With r2SCAN on r2SCAN+rVV10 geometries, we obtain for a V atom (in C6H16O4V; bonded to 4 O, and to O of the surface) of the adsorbed product of the step O-VO(OiPr)2* + H2O → O-V(OH)2(OiPr)2* (earlier: VO(OiPr)3 binds at O-H and loses OiPr as iPrOH) on α-cristobalite SiO2(101) with 4.9 single silanols per nm² (coverage 0.61 per nm²) (remark: the product may have lower forms) an initial-state Bader charge of V (no core hole) of 2.29 e.

With r2SCAN meta-GGA, we obtain for diffusion of interstitial vanadium in TaN in P-62m a Q_Bader(V), lowest-energy state of 0.84 e, a μ(V) in the lowest-energy state of 0 μ_B, a ΔV_rel (ground state) of 13.1 Å3, a closest V-N contact in the lowest-energy structure of 2.20 Å and a closest V-Ta contact in the lowest-energy structure of 2.28 Å.